DFT results

Crystal; System; Functional; Result
gaseous CrF⁺; quintet, cation of: chromium monofluoride; ωB97X-D3(BJ); Cr–F distance 1.715 Å
gaseous CrF3; -; PBE0-D3(BJ); "Cr-F bond distance, center to ligand 1.722 Å; IAO charge on the central Cr 1.60 e; Bader charge of the central Cr atom 1.91 e"